formula, case, theory, remark, result
(111)-oriented silicon with hydrogen surface termination outside the reaction site, "band of the symmetric Ge-H stretch of GeH3 bonded to Si (one mode per cell) at the reacting site after the step GeH4(g) → GeH3* + H* (at two neighbouring top atoms (bare Si and bare Si)), computational cell 1.2 nm² in area", PBEsol, the product may have lower forms, harmonic vibrational frequency 2064 cm⁻¹
α-cristobalite SiO2(101) with 4.9 single silanols per nm², "band of the torsion of OH bonded to Si (2 modes per cell) at the reacting site before the step Hf-O-H* + HfCl4 → Hf-O-HfCl3* + HCl (earlier: HfCl4 binds at O-H and loses Cl as HCl, then H2O replaces the grafted group's Cl with OH, releasing HCl (three times)), 1.6 nm² cell", r²SCAN+rVV10, such values missed their lab check in r2SCAN+rVV10, intensity-weighted band center in the harmonic approximation 828 cm⁻¹